Compound; System; Method; Remark; Result
In-Ga-O in the amorphous phase (In:Ga at. ratio 1:2); "O atom (neighbours Ga at 1.94 Å (which has 5 O), In at 2.20 Å (6 O), In at 2.22 Å (5 O), In at 2.46 Å (5 O); 1.55 Å from the defect) at an O vacancy (charge 0; the missing O was bonded to 2 In and 1 Ga; nearest metals Ga at 1.6 Å, In at 1.7 Å, In at 2.7 Å, In at 2.9 Å and Ga at 3.4 Å)"; LAK on r²SCAN geometries; "such values missed their lab check; a learned potential made the glass"; "¹⁷O quadrupole coupling C_Q (eQV_zz/h) -2.03 MHz; quadrupolar asymmetry parameter ηQ 0.21"
a-In–Ga–Zn–O with cation ratio In:Ga:Zn = 3:1:1; "O atom (bonded to 1 In, 1 Ga and 1 Zn; 3.62 Å from the defect) at interstitial H (charge +1; as a hydroxyl; nearest metals In at 2.5 Å, Ga at 2.6 Å, Zn at 2.6 Å, In at 2.6 Å and In at 2.7 Å)"; LAK on r²SCAN geometries; "such values missed their lab check; a learned potential made the glass"; ¹⁷O quadrupole coupling C_Q (eQV_zz/h) 4.21 MHz